DFT results

a single Sb adatom on Co(0001) by RPBE → nearest-neighbor Co distance at the lowest-energy site 2.55 angstrom, height above the topmost atom of the clean surface at the most stable adsorption site 2.09 angstrom, Bader charge at the most stable site 0.08 e, adatom local spin magnetic moment, magnitude, by Hirshfeld analysis at the energetically most favourable site 0.13 μ_B, hcp−fcc hollow-site energy difference -0.009 eV